compound  system  theory  remark  result
Al2O3/Ge(001)  Ge atom (bonded to 2 O at 1.72 to 1.96 Å and 2 Ge at 2.56 to 2.58 Å; 0.1 Å into the Ge from the interface) in a stack  HSE06  one small model of the interface  intrinsic-atomic-orbital (IAO) charge of Ge (ground state) 0.90 e
β-silicon nitride  yttrium at the silicon position, ground-state configuration in each charge state  r²SCAN  the supercell may bias an open shell's anisotropy; not checked against measurements  lowest principal value of the elastic dipole (positive if it expands the crystal) (charge 0) 20.9 eV; middle principal value of the elastic dipole (positive if it expands the crystal) (charge 0) 29.5 eV; highest principal value of the elastic dipole (positive if it expands the crystal) (charge 0) 32.8 eV